{"compound": "Fe2Co3Ge", "space_group": "P-3m1", "method": "WC", "density of states within about 0.2 eV of the Fermi level [states/eV per atom]": 0.924, "spin polarisation near the Fermi level [%]": -61.02, "largest spin moment on one atom [μB]": 2.787}
{"compound": "AuInSn2", "space_group": "P4/mmm", "method": "MS2", "remark": "doubtful", "density of states within about 0.2 eV of the Fermi level [states/eV per atom]": 0.447, "mean Fermi velocity [10⁵ m/s]": 8.362}
{"compound": "MgTl2Te4", "space_group": "R-3m", "method": "r2SCAN", "density of states within about 0.2 eV of the Fermi level [states/eV per atom]": 0.152}
{"compound": "YScCdAg", "space_group": "P4mm", "method": "LDA", "density of states within about 0.2 eV of the Fermi level [states/eV per atom]": 1.025, "mean Fermi velocity [10⁵ m/s]": 2.801}
{"compound": "TiHfNbC3", "space_group": "Imm2", "method": "AM05", "density of states within about 0.2 eV of the Fermi level [states/eV per atom]": 0.279}
{"compound": "HfSe", "space_group": "P-6m2", "method": "BEEF-vdW", "density of states within about 0.2 eV of the Fermi level [states/eV per atom]": 0.081}
{"compound": "Ag2ZnIn", "space_group": "Cmmm", "method": "LDA", "density of states within about 0.2 eV of the Fermi level [states/eV per atom]": 0.275, "mean Fermi velocity [10⁵ m/s]": 10.59}
{"compound": "CaAlSi", "space_group": "Imma", "method": "HSE06", "density of states within about 0.2 eV of the Fermi level [states/eV per atom]": 0.316}
{"compound": "PbMgBiH", "space_group": "P4/nmm", "system": "on the lattice of BaMgBiH", "method": "vdW-DF3-opt1", "density of states within about 0.2 eV of the Fermi level [states/eV per atom]": 0.114}
{"compound": "AlB3As4", "space_group": "R3m", "system": "at 10 GPa", "method": "MS-PBEl", "density of states within about 0.2 eV of the Fermi level [states/eV per atom]": 0.062}
{"compound": "Nb4Cu", "space_group": "Fmmm", "method": "vdW-DF2", "density of states within about 0.2 eV of the Fermi level [states/eV per atom]": 1.028}
{"compound": "BaAuIn3", "space_group": "I4mm", "method": "PBEsol", "density of states within about 0.2 eV of the Fermi level [states/eV per atom]": 0.399}
{"compound": "CrAs2 (chromium diarsenide)", "space_group": "C2/m", "method": "LDA (VWN)", "density of states within about 0.2 eV of the Fermi level [states/eV per atom]": 0.490}
{"compound": "V4ZnC2S", "space_group": "P-6m2", "method": "LDA", "density of states within about 0.2 eV of the Fermi level [states/eV per atom]": 0.662}
{"compound": "Ca4La4IrRu", "space_group": "I4/mmm", "system": "+1% biaxial strain in the (001) plane", "method": "r2SCAN+SOC", "density of states within about 0.2 eV of the Fermi level [states/eV per atom]": 0.779}
{"compound": "Li3RhO4", "space_group": "Cmmm", "method": "LDA", "remark": "not the ground state", "density of states within about 0.2 eV of the Fermi level [states/eV per atom]": 0.405, "spin polarisation near the Fermi level [%]": 9.81, "largest spin moment on one atom [μB]": 0.761}